Calculated properties

With PBEsol on rescaled r2SCAN geometries, we obtain for an unsupported nanowire of diameter 1.16 nm with its axis along [2-1-10], made of titanium (P63/mmc, no. 194) (18 atoms per repeat) (remark: partly reconstructed from the ideal cut; a lower magnetic state may have been missed; another spin state competes) a maximum magnetic moment per atomic site of 0.79 μ_B, an algebraically smallest magnetic moment on any atom (largest moment defined as positive) of -0.59 μ_B and a signed sum of atomic magnetic moments in the 18-atom cell of 1.50 μ_B.
With RPBE on rescaled r2SCAN geometries, we obtain for a free-standing 0.46 nm diameter [110] nanowire of Nb3Al (Pm-3n) (7 atoms per repeat, as Al2Nb5) a maximum magnetic moment per atomic site of 1.43 μ_B, an algebraically smallest magnetic moment on any atom (largest moment defined as positive) of -0.10 μ_B and a signed sum of atomic magnetic moments in the 7-atom cell of 1.84 μ_B.